{"formula": "bare non-crystalline InGaZnO₄", "case": "surface O atom (bonded to Ga, and to C of the adsorbate; 0.3 Å above the adsorbate-free surface's top heavy atom) beside intact adsorbed C2H4, coverage 0.86 per nm²", "xc": "r2SCAN+rVV10", "remark": "one small patch, and a learned potential made the glass; a bond of the surface opens", "bond length O-Ga [Å]": 1.79, "bond length O-C (to the adsorbate) [Å]": 1.41}